crystal & case & theory & Wiberg bond index of the In–As bond to the leaving group & partial charge on the central In from IAO population analysis [e] & IAO charge q(As) of the leaving atom [e] \\
\hline
2nd TS for In-As cleavage with OH⁻(aq) as the etching species and the In(OH)2(H2O)-AsH2 cluster standing in for InAs & 6 further explicit waters, etchant at 1 mol/L, hydrolysis; at this point: H transfer & ωB97M-V/SMD//B3LYP-D4 & 0.04 & 1.55 & -0.37 \\